BaSrTe2 (space group R3m) by PBEsol → zero-frequency electronic refractive index (directional average) 2.488, optical birefringence (extraordinary minus ordinary) 0.144
BeAu2I3Br (space group Cm) by r2SCAN → zero-frequency electronic refractive index (directional average) 2.176
ScSbO4 (space group P21/c) by PBEsol → zero-frequency electronic refractive index (directional average) 2.145
KNa3Te2 (space group P-4m2) by PBEsol → zero-frequency electronic refractive index (directional average) 2.046
Pb2HfZrO6 (space group P1) by LDA → zero-frequency electronic refractive index (directional average) 2.454
CsLaTe2 (space group R-3m) by PBEsol → zero-frequency electronic refractive index (directional average) 2.519
Ca3BAsO3 (space group P63/mmc) by PBEsol → zero-frequency electronic refractive index (directional average) 2.305, optical birefringence (extraordinary minus ordinary) -0.144
BaP2B2O7 (space group R-3m) by PBEsol → zero-frequency electronic refractive index (directional average) 1.868, optical birefringence (extraordinary minus ordinary) -0.071
Ga5Al3P8 (space group P3m1) by PBEsol → zero-frequency electronic refractive index (directional average) 3.107
MgGeO3 (space group C2/m) by PBEsol → zero-frequency electronic refractive index (directional average) 1.851 [lab value: MgGeO3 (phase not stated): refractive index 1.759 (at 589 nm, greatest principal value)]
InScO3 (space group R32) by PBEsol → zero-frequency electronic refractive index (directional average) 2.191, optical birefringence (extraordinary minus ordinary) -0.082
CaAl2C2 (space group P-3m1) by PBEsol → zero-frequency electronic refractive index (directional average) 3.020
CsBiSTe (space group R3m) by PBEsol → zero-frequency electronic refractive index (directional average) 3.145
ScBSe3 (space group R-3c) by PBEsol → zero-frequency electronic refractive index (directional average) 3.096
Cs3KS2 (space group P-4m2) by PBEsol → zero-frequency electronic refractive index (directional average) 1.885, optical birefringence (extraordinary minus ordinary) 0.001
Cs3RbPd2TeSe3 (space group P1) by r2SCAN → zero-frequency electronic refractive index (directional average) 2.443